First-principles data

According to ωB97M-V//ωB97X-D3(BJ), gaseous RhO3 (name: rhodium trioxide) (remark: not checked against measurements; spin-contaminated) has a vertical ionization energy of 11.38 eV.

According to transition-state theory on r2SCAN+rVV10, MoO2Cl2 adsorbed on a full inhibitor layer of butanethiol (bound by BuSH + OH* → C4H9S* + H2O; 5.2 per nm²) on amorphous InGaZnO4 with 6.9 OH per nm² (1.16 nm² cell, gas at 10 Pa) (remark: not checked against measurements; one patch of a glass that a learned potential made; the slab has a lower form; with estimated vibrations) has a log10 of the equilibrium fractional coverage by the intact molecule, ignoring reactions (400 °C) of -10.0.

According to harmonic transition-state theory on rev-vdW-DF2, H–O bond cleavage in adsorbed OH on Pt(111), leaving H* and O* (remark: this method missed its lab check on barriers) has a log10 of the forward rate constant in s⁻¹ (200 °C) of 3.9, a log10 of the forward rate constant in s⁻¹ (300 °C) of 5.5, a log10 of the forward rate constant in s⁻¹ (400 °C) of 6.6 and a log10 of the backward rate constant in s⁻¹ (300 °C, per site at unit coverages) of 4.3.

At the r2SCAN level, wurtzite AlN with 50% Sc on the cation sublattice ((0001) film, 0% biaxial strain, one Al24Sc24N48 SQS, single-domain) (remark: not checked against measurements) shows a piezoelectric constant d33,f of a clamped film (along its normal) of 27.74 pm/V.

According to r2SCAN+rVV10, rutile TiO2 with 1 Ti replaced by Zr in a supercell of 8 formula units ((101) film coherently strained to MoO2, space group P1, axes of the ideal rutile cell) (remark: not checked against measurements; for one orientation of the dopants) has a lattice constant a of 4.635 Å, a lattice constant b of 4.848 Å, a lattice constant c of 2.969 Å, a volume per formula unit of 33.34 Å³ and a largest deviation of a cell angle from 90° of 1.9 degrees.

According to HSE06 (partly with r2SCAN force constants) + T-matrix and Boltzmann transport, lanthanum incorporated on the zinc sublattice (LaZn) in zinc oxide (charge state +1, free-carrier scattering neglected, defect concentration 1 × 10²⁰ cm⁻³, directionally averaged) (remark: the same calculation in r2SCAN missed its lab check on dopants that give free carriers; the defect's scattering is probably a little low) has a lattice thermal conductivity at 300 K (free paths limited by boundaries to 20 nm) of 8.90 W/(m K), a lattice thermal conductivity at 300 K (free paths limited by boundaries to 100 nm) of 14.9 W/(m K) and a lattice thermal conductivity at 300 K (free paths limited by boundaries to 1000 nm) of 21.0 W/(m K).

At the rev-vdW-DF2 level, CH3CH(CH3)OH adsorbed on Mo(110) (remark: this method missed its lab check) shows an adsorption energy (negative if bound) of -1.03 eV and a formation energy (against CH4(g), H2O(g) and H2(g)) of 1.11 eV.

At the scalar-relativistic CCSD(T) level, a pair of neutral Be and Sc atoms in vacuum (lowest-energy state found, with respect to the isolated atoms) (remark: not checked against measurements; less sure, as one determinant describes the pair poorly) shows an interaction energy (1.3 Å apart) of 8.187 eV, an interaction energy (1.8 Å apart) of 2.363 eV and an interaction energy (2.2 Å apart) of 0.527 eV.

At the r2SCAN+rVV10//rev-vdW-DF2 level, SiH2F(a) → SiH2(a) + F(a) on the Si-terminated (111) face of NiSi2 (remark: the same calculation in rev-vdW-DF2 missed its lab check) shows an activation barrier from the adsorbed reactant of 0.87 eV.

According to harmonic transition-state theory on RPBE//rev-vdW-DF2, the reaction CH3NHCCH2* → CH2CNHCH2* + H* on Ru(0001) has a log10 of the forward rate constant in s⁻¹ (200 °C) of 5.0, a log10 of the forward rate constant in s⁻¹ (300 °C) of 6.3, a log10 of the forward rate constant in s⁻¹ (400 °C) of 7.3 and a log10 of the backward rate constant in s⁻¹ (300 °C, per site at unit coverages) of 5.5.

According to r2SCAN+rVV10, the band of the C-C stretch of CH bonded to two C (mixed with the skeletal bend at CH bonded to two C; bend of CH bonded to two C; the 4th highest in wavenumber of 4 such; one mode per cell) at the reacting site after the step O-H* + SiPh(OMe)3 → O-SiPh(OMe)2* + MeOH on α-cristobalite SiO2(101) with 4.9 single silanols per nm² (1.6 nm² cell) (remark: such values missed their lab check in r2SCAN+rVV10; the product may have lower forms) has a harmonic wavenumber of 1050 cm-1 and a harmonic wavenumber with D in place of H of 852 cm-1.

According to HSE06, boron at an interstitial site (B_i) in m-hafnium oxide has a distance from the B atom to its nearest neighbour, O (charge +3) of 1.44 Å, a distance from the B atom to its nearest neighbour, O (charge +1) of 1.41 Å and a distance from the B atom to its nearest neighbour, O (charge -1) of 1.41 Å.

According to r2SCAN+rVV10, the reaction Br* + H* → HBr(g) (recombinative desorption) at two neighbouring top atoms (Ge-Br and Ge-H) on otherwise H-saturated Si(111) (surface cell area 1.15 nm²) has a zero-point correction to the activation barrier of -0.09 eV and a zero-point correction to the reaction energy (to the separated products) of -0.07 eV.

According to r2SCAN+rVV10, the tetragonal (P42/nmc) phase of Hf0.5Zr0.5O2 doped with Gd on 12.5% of cation sites, with 3.12% of the O sites vacant for charge compensation (in-plane lattice fixed to the polar phase's (001) plane at 0% biaxial strain, most stable orientation of this phase, one Hf14Zr14Gd4O62 special quasirandom structure) (remark: the tetragonal cell is distorted, and is tetragonal only on average) has a mean Born effective charge of Gd of 4.05 e, a mean Born effective charge of Hf of 5.24 e, a mean Born effective charge of Zr of 5.32 e and a mean Born effective charge of O of -2.65 e.

At the HISS level, chlorine incorporated in place of oxygen in an amorphous In-Zn-O network (In-to-Zn ratio of 1 to 2) (O site originally coordinated by two Zn (2.02, 2.04 Å) and two In (2.09, 2.16 Å), Fermi level at the CBM, relative to ½Cl2 and ½O2) (remark: a learned potential made the glass; not checked against measurements; one site in one model) shows a formation energy (charge +1) of 1.87 eV and a formation energy (charge -1) of 3.81 eV.

At the PBEsol (partly with r2SCAN force constants) + T-matrix and Boltzmann transport level, nitrogen incorporated on the phosphorus sublattice (NP) in cubic aluminum phosphide (charge state 0, 1×10²⁰ defects per cm³) (remark: the same calculation in r2SCAN missed its lab check) shows a mean phonon-defect scattering rate from the mass change alone (1 THz) of 0.016 ns⁻¹, a mean phonon-defect scattering rate from the mass change alone (1.5 THz) of 0.086 ns⁻¹, a mean phonon-defect scattering rate from the mass change alone (2 THz) of 0.30 ns⁻¹, a mean phonon-defect scattering rate from the mass change alone (3 THz) of 2.5 ns⁻¹, a mean phonon-defect scattering rate from the mass change alone (4 THz) of 11 ns⁻¹ and a mean phonon-defect scattering rate from the mass change alone (6 THz) of 26 ns⁻¹.

According to PBEsol, Mn on the Al site at the Σ3 (112)[1-10] symmetric tilt grain boundary of CsCl-type RuAl (4.59 at/nm² of solute) has a magnetic moment of the Mn solute of 2.28 μB.

According to PBEsol ΔSCF on r2SCAN+rVV10 geometries, a surface Si atom (bonded to 3 Si, and to Si of the adsorbate; 0.3 Å below the adsorbate-free surface's top heavy atom) beside reacted SiMe2Cl2 (split into C2H6ClSi (on Si) and Cl (on Si)) on bare Si(100), with buckled dimers (p(2×2)) (coverage 0.85 per nm²) (remark: its lab check passed, but had no case like this; other products may be lower) has a core-level Si 2p3/2 binding energy (from the vacuum level of the adsorbate-free surface, calibrated to one measured line) of 104.40 eV and a core-level Si 2p3/2 binding-energy shift (relative to the substrate's own line) of 0.06 eV.

According to r2SCAN+rVV10, Bi adatom on free-standing 1L 1H-WSe2 with one top-face Se atom exchanged for O (at its adsorption site for approach from above) has a Bader charge of Bi of 0.13 e, a Hirshfeld moment of Bi of 2.58 μB, a net spin moment of 3 μB and a shortest Bi-O distance of 3.09 Å.

At the ωB97M-V//ωB97X-D3(BJ) level, the gas-phase dissociative electron attachment e⁻ + AuMe(CO) → AuMe⁻ + CO (remark: not checked against measurements) shows a thermochemical threshold energy at 0 K of 0.86 eV.

According to r2SCAN-D4/SMD//B3LYP-D4, the aqueous cleavage of the Si-N bond of SiCl(OH)2-NHSiH3 (a cluster model of nitride with leftover Cl) by water (pure water, 3 explicit water molecules added, via the associative pathway) (remark: this method missed its lab check) has a Gibbs energy of the reactant complex relative to the separated reactants (25 °C) of 2.7 kJ/mol, a Gibbs energy of the first transition state relative to the separated reactants (Si-O forms, 25 °C) of 40.6 kJ/mol, a Gibbs energy of the first intermediate relative to the separated reactants (adduct, 25 °C) of 19.5 kJ/mol, a Gibbs energy of the second intermediate relative to the separated reactants (adduct, 25 °C) of 47.2 kJ/mol, a Gibbs energy of the third intermediate relative to the separated reactants (adduct, 25 °C) of -11.3 kJ/mol and a Gibbs energy of the fourth transition state relative to the separated reactants (Si-N breaks, 25 °C) of 5.3 kJ/mol.

According to transition-state theory on r2SCAN+rVV10, an isolated Mo adatom on Cu(111) with 25% Si in the top layer (remark: not checked against measurements; functionals disagree on its spin; the added element's arrangement is assumed) has a rate per path of hopping in the easiest direction (25 °C) of 6.9e+06 s⁻¹, a rate per path of hopping in the easiest direction (100 °C) of 8.7e+07 s⁻¹, a rate per path of hopping in the easiest direction (250 °C) of 1.6e+09 s⁻¹ and a rate per path of hopping in the easiest direction (400 °C) of 8e+09 s⁻¹.

At the HSE06 (partly with r2SCAN force constants) + T-matrix and Boltzmann transport level, molybdenum incorporated on the silicon sublattice (MoSi) in 4H-silicon carbide (polytype 4H, quasicubic silicon site, charge-neutral with 2 unpaired electrons, 1×10^20 defects per cm³, mean over all directions) (remark: the same calculation in r2SCAN missed its lab check; leaves out scattering by the defect's spin or reorientation; from a small supercell, whose images affect the defect strongly) shows a lattice thermal conductivity at 300 K (with only the defect's mass change) of 202 W/(m K) and a lattice thermal conductivity at 300 K (with only the defect's force-constant change) of 266 W/(m K).

According to HSEsol, germanium incorporated on the hafnium sublattice (GeHf) in hafnium silicate [I41/amd] (ground-state structure at each charge state q) (remark: not checked against measurements) has a lowest principal value of the elastic dipole (positive if it expands the crystal) (charge 0) of -18.5 eV, a middle principal value of the elastic dipole (positive if it expands the crystal) (charge 0) of -14.8 eV and a highest principal value of the elastic dipole (positive if it expands the crystal) (charge 0) of -1.2 eV.